formula; symmetry; system; functional; remark; result; observed
B4PAsSb2; Amm2; -; WC; -; theoretical smallest direct gap 0.711 eV; -
TiMo3N4; P-3m1; -; MACE-MPA-0 (machine-learned potential); -; bulk modulus 395 GPa; -
NaLi2MoF6; R-3; -1.5% uniaxial strain along [0001]; HSE06 hybrid DFT; -; volume 12.1 Å³/atom; -
TaRh2B4; Immm; -0.75% axial strain in the [001] direction; HISS; -; volume 9.2 Å³/atom; -
Ra2SrS3; Immm; -; SOGGA11; doubtful; mean electron mass 0.57 m_e; -
LaGeN2F; Cmcm; -0.8% axial strain in the [100] direction; HSE06 hybrid DFT; -; volume 15.7 Å³/atom; -
TaTi2AlB; P4/mmm; -; DFT (PBEsol); -; energy of formation -0.31 eV/atom; -
CsKPdC2; P3m1; -; MS2; -; energy of formation 0.11 eV/atom; -
zinc(II) selenide; R3m; -; HSE06 hybrid DFT; -; "lattice constant a 4.029 Å; lattice constant c 39.56 Å; density 5.173 g/cm³; mean distance to the nearest neighbour 2.468 Å; shortest distance from Se to its first shell of neighbours 2.467 Å; longest distance from Se to its first shell of neighbours 2.474 Å"; ZnSe (F-43m): density = 5.263 g/cm³
RbKTe; P4/nmm; -; TASK; doubtful; hole mass (harmonic mean over directions) 1.926 m_e; -
Ti2RhAl3; P3m1; -; HSE06 hybrid DFT; -; "density of states within about 0.2 eV of the Fermi level 0.368 states/eV per atom; shear modulus (Hill average) 51.48 GPa; Young's modulus (Hill average) 134.8 GPa; elastic constant C11 180.4 GPa; elastic constant C12 96.62 GPa; elastic constant C13 56.57 GPa"; -
MgZn2SSe2; Imm2; -; PET-OMat-S+D3(BJ) (machine-learned potential); -; "mean lattice thermal conductivity at 300 K 11.09 W/(m K); mean lattice thermal conductivity at 300 K with a single isotope of each element 11.54 W/(m K)"; -
AsPO4; Cmcm; -; DD-r2SCANH; -; theoretical band gap 6.67 eV; -
ordered SrCaSi0.5Ge0.5O4; C2; -; MACE-MPA-0 (machine-learned potential); -; "transverse speed of sound in a polycrystal 3.161 km/s; elastic Debye temperature 426.4 K"; -
MgPb5ZnTe7; R3m; -; r2SCAN meta-GGA; -; hole mass (harmonic mean over directions) 0.572 m_e; -
NiCuAl2; P3m1; -; EAM (force field); doubtful: it relaxed to a cell whose proportions differ from the given one's by over 8%; lowest optical phonon at the zone centre (negative if imaginary) 85.13 cm⁻¹; -
Au2SbTe; P-6m2; -; r2SCAN meta-GGA; -; theoretical band gap 0.00 eV; -
Ti3NbAl4; Pm; -; r2SCAN-L; -; theoretical band gap 0.00 eV; -
ordered In0.5Ga0.25Al0.25Sb0.5As0.25P0.25; Cm; -; HSE06 hybrid DFT; -; "hole mass (harmonic mean over directions) 0.139 m_e; energy of mixing from In2GaAlAs3P and In2GaAlSb3P in the Cm structure 0.443 meV/atom"; -
Mg3Y; I4/mmm; -; DFT (PBEsol); -; density of states within about 0.2 eV of the Fermi level 0.640 states/eV per atom; -
Y2Ni2Ga; Immm; -0.75% biaxial strain parallel to (001); r2SCAN meta-GGA; -; "lattice constant a 4.140 Å; lattice constant b 5.284 Å; lattice constant c 8.343 Å; density 6.640 g/cm³; mean distance to the nearest neighbour 2.637 Å; shortest distance from Ni to its first shell of neighbours 2.474 Å"; -
ordered AlP0.25As0.75; P-4m2; +1% biaxial strain parallel to (001); r2SCAN+D3(BJ); -; theoretical band gap 1.71 eV; -
PbO; Fm-3m; on the lattice of BaO; HSE06 hybrid DFT; -; theoretical band gap 0.63 eV; unstrained PbO (phase not stated): band gap = 2.8 eV
Ca4PBiBrCl; P2/m; -; SevenNet-0+D3(BJ) (machine-learned potential); -; energy of formation -1.54 eV/atom; -